Compound & Symmetry & System & Method & Result \\
\hline
Cd$_4$ZnSe$_4$S & I$\bar{4}$ & - & PET-MAD-S 1.6 (machine-learned potential) & Voigt–Reuss–Hill shear modulus 17.85 GPa; E$_{VRH}$ 48.14 GPa; elastic stiffness constant C$_{11}$ 72.09 GPa; elastic stiffness constant C$_{12}$ 40.57 GPa; elastic stiffness constant C$_{13}$ 46.24 GPa; elastic stiffness constant C$_{33}$ 66.99 GPa \\
delta-Al$_3$Pd$_2$ & P$\bar{3}$m1 & point defect Pb$_{Pd}$, 3.57% Pb doping & r2SCAN+rVV10+SOC & DOS near E$_F$ (about ±0.4 eV) 0.207 states/eV per atom \\